Task: estimate the r²SCAN+rVV10 result for CuAlP2Se6 (R3).
Answer: vibrational free energy (50 K) 36 meV/atom, vibrational free energy (100 K) 32 meV/atom, vibrational free energy (200 K) 12 meV/atom, vibrational free energy (298 K) -18 meV/atom, vibrational free energy (600 K) -150 meV/atom and vibrational free energy (1000 K) -385 meV/atom

Task: estimate the r²SCAN+U result for Rb₃UF₇ (Cm, #8).
Answer: vibrational free energy (50 K) 33 meV/atom, vibrational free energy (100 K) 28 meV/atom, vibrational free energy (200 K) 7 meV/atom, vibrational free energy (298 K) -25 meV/atom, vibrational free energy (600 K) -164 meV/atom and vibrational free energy (1000 K) -407 meV/atom

Q: What does r2SCAN give for ZnZrNb₂O₈ (P2, #3)?
A: The vibrational free energy (50 K) is 67 meV/atom, the vibrational free energy (100 K) is 66 meV/atom, the vibrational free energy (200 K) is 57 meV/atom, the vibrational free energy (298 K) is 41 meV/atom, the vibrational free energy (600 K) is -45 meV/atom and the vibrational free energy (1000 K) is -213 meV/atom.

Q: What does r²SCAN+U give for elpasolite Rb₂NaFeF₆?
A: The vibrational free energy (50 K) is 41 meV/atom, the vibrational free energy (100 K) is 37 meV/atom, the vibrational free energy (200 K) is 21 meV/atom, the vibrational free energy (298 K) is -5 meV/atom, the vibrational free energy (600 K) is -126 meV/atom and the vibrational free energy (1000 K) is -344 meV/atom.

Task: estimate the r2SCAN result for MnSc₂S₄ (C2/m, #12).
Answer: vibrational free energy (50 K) 40 meV/atom, vibrational free energy (100 K) 38 meV/atom, vibrational free energy (200 K) 24 meV/atom, vibrational free energy (298 K) 1 meV/atom, vibrational free energy (600 K) -113 meV/atom and vibrational free energy (1000 K) -322 meV/atom

Q: What does r²SCAN+rVV10 give for Lu(OH)2Cl (P21/m)?
A: The vibrational free energy (50 K) is 139 meV/atom, the vibrational free energy (100 K) is 138 meV/atom, the vibrational free energy (200 K) is 129 meV/atom, the vibrational free energy (298 K) is 114 meV/atom, the vibrational free energy (600 K) is 36 meV/atom and the vibrational free energy (1000 K) is -116 meV/atom.

Q: What does r2SCAN give for KAuO2 (Pmmm)?
A: The vibrational free energy (50 K) is 53 meV/atom, the vibrational free energy (100 K) is 50 meV/atom, the vibrational free energy (200 K) is 35 meV/atom, the vibrational free energy (298 K) is 11 meV/atom, the vibrational free energy (600 K) is -99 meV/atom and the vibrational free energy (1000 K) is -303 meV/atom.

Task: estimate the r2SCAN result for Zr₆CoAs₂ (P6̄2m, #189).
Answer: vibrational free energy (50 K) 30 meV/atom, vibrational free energy (100 K) 26 meV/atom, vibrational free energy (200 K) 8 meV/atom, vibrational free energy (298 K) -21 meV/atom, vibrational free energy (600 K) -153 meV/atom and vibrational free energy (1000 K) -389 meV/atom

Q: What does r2SCAN give for SrAlON (Pca2₁, #29)?
A: The vibrational free energy (50 K) is 70 meV/atom, the vibrational free energy (100 K) is 68 meV/atom, the vibrational free energy (200 K) is 58 meV/atom, the vibrational free energy (298 K) is 41 meV/atom, the vibrational free energy (600 K) is -47 meV/atom and the vibrational free energy (1000 K) is -217 meV/atom.

Q: What does r2SCAN give for HfGeS (P4/nmm, #129)?
A: The vibrational free energy (50 K) is 36 meV/atom, the vibrational free energy (100 K) is 33 meV/atom, the vibrational free energy (200 K) is 18 meV/atom, the vibrational free energy (298 K) is -8 meV/atom, the vibrational free energy (600 K) is -129 meV/atom and the vibrational free energy (1000 K) is -349 meV/atom.

Task: estimate the r²SCAN+rVV10 result for P₂S₃ (Pmn2₁, #31).
Answer: vibrational free energy (50 K) 49 meV/atom, vibrational free energy (100 K) 46 meV/atom, vibrational free energy (200 K) 32 meV/atom, vibrational free energy (298 K) 9 meV/atom, vibrational free energy (600 K) -100 meV/atom and vibrational free energy (1000 K) -302 meV/atom

Q: What does r²SCAN+rVV10 give for Ba2ScGaS5 (Cmc21)?
A: The vibrational free energy (50 K) is 35 meV/atom, the vibrational free energy (100 K) is 31 meV/atom, the vibrational free energy (200 K) is 13 meV/atom, the vibrational free energy (298 K) is -15 meV/atom, the vibrational free energy (600 K) is -144 meV/atom and the vibrational free energy (1000 K) is -374 meV/atom.

Task: estimate the r2SCAN result for stannite CuZn₂InS₄.
Answer: vibrational free energy (50 K) 37 meV/atom, vibrational free energy (100 K) 33 meV/atom, vibrational free energy (200 K) 16 meV/atom, vibrational free energy (298 K) -11 meV/atom, vibrational free energy (600 K) -137 meV/atom and vibrational free energy (1000 K) -363 meV/atom

Q: What does r²SCAN+U give for Cr₂O₃ (R3̄c, #167)?
A: The vibrational free energy (50 K) is 79 meV/atom, the vibrational free energy (100 K) is 79 meV/atom, the vibrational free energy (200 K) is 74 meV/atom, the vibrational free energy (298 K) is 64 meV/atom, the vibrational free energy (600 K) is -2 meV/atom and the vibrational free energy (1000 K) is -143 meV/atom.

Q: What does r²SCAN+U give for CoMnCrO₄ (P4₁22, #91)?
A: The vibrational free energy (50 K) is 70 meV/atom, the vibrational free energy (100 K) is 70 meV/atom, the vibrational free energy (200 K) is 63 meV/atom, the vibrational free energy (298 K) is 50 meV/atom, the vibrational free energy (600 K) is -26 meV/atom and the vibrational free energy (1000 K) is -183 meV/atom.

Task: estimate the r2SCAN result for Cu2CdGeS4 (I-42m).
Answer: vibrational free energy (50 K) 36 meV/atom, vibrational free energy (100 K) 32 meV/atom, vibrational free energy (200 K) 14 meV/atom, vibrational free energy (298 K) -14 meV/atom, vibrational free energy (600 K) -143 meV/atom and vibrational free energy (1000 K) -373 meV/atom